## Mg6Pd4ZnCdSi4 in Cm
r²SCAN results
mean Pd-site bond distance (CN = 3): 2.468 angstrom